Calculated properties

Crystal & Space group & Theory & Result \\
\hline
CuCsH$_{2}$F$_{8}$ & C2/m, #12 & DFT-r2SCAN & formation enthalpy -1.62 eV per atom \\
Ga$_{2}$TeS$_{2}$ & Cc, #9 & r2SCAN+rVV10 & ⟨q$_{Bader}$⟩(Ga) 1.10 e; ⟨q$_{Bader}$⟩(Te) -0.42 e; ⟨q$_{Bader}$⟩(S) -0.88 e \\
ZrNpLiSe$_{4}$ & Imma, #74 & r2SCAN+rVV10 & net spin moment 0.57 μ_B/atom \\
Mo$_{2}$Ba$_{3}$O$_{9}$ & R$\bar{3}$c, #167 & DFT-r2SCAN & bulk-to-shear modulus ratio 2.84; longitudinal elastic wave velocity (v$_{l}$) 4.33 km s⁻¹; transverse elastic wave velocity v$_{t}$ 2.12 km s⁻¹; average elastic wave velocity v$_{m}$ 2.38 km s⁻¹; characteristic Debye temperature Θ 289 K; minimum phonon thermal conductivity 0.79 W m-1 K-1 \\
Pu$_{2}$Br$_{2}$F$_{3}$ & C2/m, #12 & DFT-HSE06 & calculated E$_{gap}$ 1.54 eV \\
Fe3Ge & Pmmn & DFT-r2SCAN & interband imaginary permittivity ε″ at 3 eV 13; interband imaginary permittivity ε″ at 5 eV 7.4 \\
InCuLa$_{4}$ & C2/c, #15 & DFT-r2SCAN & indium 5s occupation number per atom 1.2; centroid of the occupied In 5s PDOS (E$_{F}$ = 0) -5.36 eV; indium 5p occupation number per atom 2.1; centroid of the occupied In 5p PDOS (E$_{F}$ = 0) -1.31 eV \\
Al$_{2}$AgIr$_{2}$NiTi$_{2}$ & P$\bar{4}$m2, #115 & DFT-r2SCAN & PDOS(E$_{F}$) of titanium 3d orbitals per eV per atom of Ti 0.91; PDOS(E$_{F}$) of nickel 3d orbitals per eV per atom of Ni 0.50; PDOS(E$_{F}$) of iridium 5d orbitals per eV per atom of Ir 0.36; PDOS(E$_{F}$) of silver 4d orbitals per eV per atom of Ag 0.19; PDOS(E$_{F}$) of aluminum 3p orbitals per eV per atom of Al 0.30 \\